Calculated properties

TiRh(010) surface (space group Cmcm, #63), 9.3 Å thin film | HISS | electronic DOS in a window of about ±0.2 eV centered on the Fermi energy: 0.334 states/eV per atom
NiGe (space group P4/nmm) | HSEsol+SOC | electronic DOS in a window of about ±0.2 eV centered on the Fermi energy: 0.239 states/eV per atom | average vF: 7.877 10⁵ m/s
Ta2Pd4Au3 (space group C2/m), (100) surface, 8.4 Å film | MS1 | electronic DOS in a window of about ±0.2 eV centered on the Fermi energy: 0.429 states/eV per atom
CoPt₃Ni₃(11-20) surface (space group R3m, #160), 4.0 Å thin film | GAM | electronic DOS in a window of about ±0.2 eV centered on the Fermi energy: 1.613 states/eV per atom | spin polarization ratio near the Fermi energy: -76.46 % | largest local spin magnetic moment μ_spin: 2.108 Bohr magnetons